{"formula": "Cl-passivated Ge(001)-(2×1)", "case": "neutral Se atom on Ge's site, 1.28 nm² supercell", "xc": "RPBE//r2SCAN+rVV10", "remark": "r2SCAN+rVV10 missed its lab check; includes a rearrangement of the surface", "segregation energy from the ninth atomic layer to the third atomic layer (under a dimer row) (negative if favourable) [eV]": -0.65}